Calculated properties

When the gas-phase ion-pair formation e⁻ + ZnH(hmds) → ZnH⁻ + hmds⁺ (rearranged) + e⁻ (hmds: bis(trimethylsilyl)amido) is calculated with r²SCAN-D4//ωB97X-D3(BJ) (remark: not checked against measurements), the thermochemical threshold energy at 0 K is 8.87 eV.